crystal & system & theory & remark & result \\
\hline
Co(CO)(NO)(ads) on (Al,Co)-terminated CoAl(110) with O preadsorbed at 11.0 nm⁻² & 0.91 nm² cell & rev-vdW-DF2 & the surface itself rearranges & shortest bond from adsorbate Co to surface Co 2.35 angstrom; minimum adsorbate–surface Co–Al distance 2.54 angstrom; minimum adsorbate–surface C–Co distance 1.83 angstrom; minimum adsorbate–surface C–Al distance 2.38 angstrom; d(Co–C) in the adsorbate 2.24 angstrom; d(Co–O) in the adsorbate 2.05 angstrom \\
Co(CO)$_3$(NO)/CoSi$_2$(111) (Si termination, CH$_3$ precoverage 5.4 nm⁻²) & 1.12 nm² cell & rev-vdW-DF2 & the surface itself rearranges & shortest bond from adsorbate Co to surface Co 2.71 angstrom; minimum adsorbate–surface Co–Si distance 2.74 angstrom; minimum adsorbate–surface C–Si distance 1.97 angstrom; minimum adsorbate–surface N–Si distance 1.80 angstrom; maximum Co-C bond length within the adsorbate 1.92 angstrom; maximum C-O bond length within the adsorbate 1.19 angstrom \\